Computed values

r2SCAN+rVV10 with HSE06 band edges predicts that Ruddlesden-Popper Ba2ZrS4(001)/hexagonal CdS(11-20) has a ΔEv (Ba2ZrS4 relative to CdS) of -0.29 eV and a ΔEc (Ba2ZrS4 relative to CdS) of -1.12 eV.
r2SCAN with HSE06 band edges gives diamond(100) contacted by ZrCu5 (remark: this method failed its lab check) a φBn of 3.94 eV and a φBp of 1.36 eV.
r2SCAN+rVV10 predicts that I4/mmm Pt2Si(100) on I4/mcm SrS2(100) (remark: this method failed a lab check: work of separation) has a separation work of 1.35 J/m^2.
r2SCAN+rVV10 with HSE06 band edges predicts that tetragonal InGaSb2(100) [zincblende (110)]/cubic Rb2O(100) has a ΔEv (InGaSb2 relative to Rb2O) of 0.21 eV and a ΔEc (InGaSb2 relative to Rb2O) of -2.42 eV.